r2SCAN run on CaLaAu4Zn2 (space group P4/mmm) finished: permittivity at 633 nm (ε1) = -15, permittivity at 633 nm (ε2) = 11
r2SCAN run on Mn₂Co₂NiRhGa₂ (space group P-4m2, no. 115) finished: permittivity at 633 nm (ε1) = 9.9, permittivity at 633 nm (ε2) = 23
r2SCAN run on Sr₂IrPtAl₄ (space group Amm2, no. 38) finished: permittivity at 633 nm (ε1) = -5.9, permittivity at 633 nm (ε2) = 8.7
r2SCAN run on AgSe₂ (space group Pnnm, no. 58) finished: permittivity at 633 nm (ε1) = 1.5, permittivity at 633 nm (ε2) = 2.6